Computed values

compound & system & method & remark & ¹⁷O quadrupole coupling C_Q (eQV_zz/h) [MHz] & asymmetry η$_{Q}$ of the quadrupole coupling tensor \\
\hline
amorphous InGaZnO$_{4}$ (a-InGaZnO$_{4}$) & O atom (bonded to 2 Ga and 2 Zn; 3.88 Å from the defect) at an O vacancy holding two H (charge 0; as two H on metals; the missing O was bonded to 3 In and 1 Ga; nearest metals Ga at 1.7 Å, In at 2.1 Å, In at 2.3 Å, In at 2.6 Å and Zn at 3.4 Å) & r²SCAN & such values missed their lab check; a learned potential made the glass; the sign means little, as η is near 1 & -2.89 & 0.98 \\